DFT results

crystal & space group & system & functional & remark & result \\
\hline
TiN (100), bare & - & reaction MoCl5 → MoCl4* + Cl* at a full inhibitor layer of hexafluoroacetylacetone (enol) (bound by Hhfac → C5HO2F6* + ½ H2; 2.8 per nm²), 1.78 nm² cell, gas at 10 Pa & transition-state theory on r2SCAN+rVV10 & not checked against measurements; a product has no bond to the surface, and might desorb; an unconfirmed saddle; other bonds change too; with estimated vibrations & log10(k_rev/s⁻¹) at 400 °C 3.2 \\
diamond cubic elemental silicon & - & technetium interstitial (Tc_i), charge 0, spin 1/2, about D2d symmetry, nucleus: Si with 4 Si at 2.36 Å, 5.93 Å from the atom with the most spin, mean of 8 alike & HSE06 & sensitive to the k-mesh; the isotropic part lacks core polarization & smallest-magnitude principal value of the ²⁹Si hyperfine tensor -7.02 MHz; ²⁹Si principal hyperfine coupling constant (intermediate in magnitude) -7.23 MHz; ²⁹Si principal hyperfine coupling constant of largest magnitude -8.72 MHz \\
bare W(110) & - & reaction [C2H3O2]* + Mo(PhEt)2 → [C2H3O2]Mo(PhEt)* + PhEt (Mo(PhEt)2 = bis(ethylbenzene)molybdenum) at a full inhibitor layer of acetic acid (bound by AcOH → C2H3O2* + ½ H2; 7.4 per nm²), 1.48 nm² cell, gas at 10 Pa & transition-state theory on rev-vdW-DF2//r2SCAN+rVV10 & not checked against measurements; from a constrained structure, not a true saddle; with estimated vibrations & Arrhenius parameter Ea for the rate constant from the adsorbed state at 250 °C 1.76 eV; base-10 logarithm of the unimolecular rate constant from the adsorbed state in s⁻¹ at 250 °C -5.3; log10(k_rev/s⁻¹) at 250 °C 12.9; lg of the reactive collision probability at the surface at 250 °C -18.8 \\
amorphous SiO2 of low density & - & one Cl2 molecule, at one cell's bottleneck, in a ring of 10 Si and 10 O atoms, centred 2.78 Å from the nearest atom of the undisturbed glass, closest contact Cl to O 2.86 Å, at the transition state & r2SCAN+rVV10 & the glass is a bond-switching model & ω_harm of the guest (highest mode, fixed host) 550 cm-1; harmonic vibrational frequency of the guest's 2nd highest mode with the glass atoms frozen 180 cm-1; 3rd highest harmonic normal-mode frequency of the gas species with the glass network fixed 80 cm-1; harmonic wavenumber ν̃ of the 4th highest guest mode in a rigid glass matrix 50 cm-1; harmonic wavenumber ν̃ of the 5th highest guest mode in a rigid glass matrix 50 cm-1 \\
dissociative electron attachment to gas-phase TeO2Br2 yielding TeOBr2⁻ + O & - & - & B2GP-PLYP-D3(BJ)//ωB97X-D3(BJ) & not checked against measurements & Eth (thermochemical, 0 K) -0.80 eV \\
aqueous [Ta(NO3)(OH)4(H2O)] & - & distorted octahedral, singlet, ligand bound by 1 O; ligand, in any protonation state: nitrate & ωB97M-V/SMD//B3LYP-D4 with no outer waters & - & Ta–ligand Wiberg bond order (O donor) 0.31; smallest Wiberg bond order among the Ta–OH bonds 0.94; largest Ta–hydroxide Wiberg bond order 0.97; Ta–O(water) Wiberg bond order 0.32 \\
gaseous PtF6⁺ & - & quartet, cation of: platinum hexafluoride & r2SCAN-D4//ωB97X-D3(BJ) & the doublet is spin-contaminated, so the true gap may differ much & ΔEel(quartet → doublet) 0.29 eV \\
SiO2 on Si0.75Ge0.25(001) with the in-plane lattice parameter of the Si0.75Ge0.25 fixed to that of Si & - & Si dangling bond (backed by two Si and one Ge, a centre of the Pb family) near the interface, 0.9 Å into the Si0.75Ge0.25 from interface 1, total charge 0, reaction: Si-H → bare Si + H in a nearby bond & HSE06 & one path at one site in one model; the products have a lower arrangement; this method missed its lab check & ΔE = E_final − E_initial 2.00 eV \\
an antiparallel bilayer of ZrSe2 on GaSe sliding from AbbA BaC to AbbA CbA stacking & - & sites lettered from the bottom, anions in capitals, strained to a common lattice & optB86b-vdW & not checked against measurements & lattice parameter 3.768 angstrom; shift in the vacuum electrostatic potential step, Δ(V_above − V_below) -59.7 mV; switchable vertical polarization in 2D (half the absolute difference in areal dipole density between the two states) 0.264 pC/m \\
the reaction CCHCHCHCC* → CCCHCHCC* + H* on Mo(111) & - & - & RPBE//rev-vdW-DF2 & not checked against measurements & surface reaction energy ΔE, each adsorbate in its own cell -0.39 eV \\
reaction Cu(acac)2* → Cu(acac)* + acac* on Al-terminated θ-CuAl2(001) precovered with 1.6 CH3CH(CH2)CH3 per nm² & - & 1.83 nm² cell, acac: acetylacetonate & optB88-vdW//rev-vdW-DF2 & the same calculation in rev-vdW-DF2 missed its lab check on clean surfaces' barriers; a bond is so stretched that an adsorbate may be little more than its pieces; the layer rearranges into a lower form than its reference; a pose with a barely broken bond is lower; an adsorbed state may be short-lived; it may split as it lands; the surface itself rearranges; counts from the reactant's rearranged layer; no saddle, as the path falls straight to the products; the top lies below the separated reactants or products & E_max(proposed path) − E(adsorbed reactant) -0.05 eV \\
Si dangling bond back-bonded to two Si and one O near the Al2O3/Si(001) interface & - & 0.6 Å into the Si from interface 1, the upper (001) face of Si against Al2O3, total charge 0, reaction: Si• + H2O → Si-OH + H & LC-ωPBE & one path at one site in one model; the released atom ends up bonded, not free; an end point may not be fully relaxed; not checked against measurements & final-state energy relative to the isolated neutral dangling bond and gas-phase H2O -0.54 eV \\
W(001)/o-Hf0.5Zr0.5O2/W(001) capacitor & - & O atom (bonded to 1 Hf at 2.10 Å and 2 Zr at 2.12 to 2.17 Å; 3.9 Å into the orthorhombic Hf0.5Zr0.5O2 from the electrode's outer plane that the polarization points away from) in a stack & r2SCAN & one small model of the interface & q_Bader(O) in the ground state -1.34 e; occupancy gain of the atom carrying the core hole (states within about ±1 eV of EF) 0.00 \\
bare wurtzite ZnO(10-10) & - & surface Zn atom (bonded to 2 O, and to 2 Cl of the adsorbate; 0.2 Å above the adsorbate-free surface's top heavy atom) beside the adsorbed product of the step MoO2Cl* → MoO2* + Cl* (earlier: MoO2Cl2 dissociates at its bond to Cl), coverage 0.75 per nm² & r2SCAN+rVV10 & the product may have lower forms & length of the shortest zinc–oxygen bond 1.95 angstrom; largest bond length d(Zn–O) 1.96 angstrom; length of the shortest zinc–chlorine bond to the adsorbate 2.33 angstrom; maximum bond length r_max(Zn–Cl_ads) 2.62 angstrom \\
C & Fd-3m & interstitial Co, charge -1, no free-carrier scattering, 1e20 defects/cm³ & HSE06 (partly with r2SCAN force constants) + T-matrix and Boltzmann transport & the same calculation in r2SCAN missed its lab check on dopants that give free carriers; from a small supercell, whose images affect the defect strongly & κL (300 K, boundary MFP 20 nm) 57.2 W/m-K; κL (300 K, boundary MFP 100 nm) 133 W/m-K; κL (300 K, boundary MFP 1000 nm) 217 W/m-K \\
bare, unpassivated amorphous InGaZnO4 & - & Cl atom (bonded to Si) of intact adsorbed SiH2Cl2, coverage 0.86 per nm² & HSE06 ΔSCF on r2SCAN+rVV10 geometries & not checked against measurements; one small patch, and a learned potential made the glass; at best metastable, as a reacted form is lower & Cl 2p3/2 core-level shift (CLS) from the line of Cl bound to Si in gas-phase SiH2Cl2 0.34 eV \\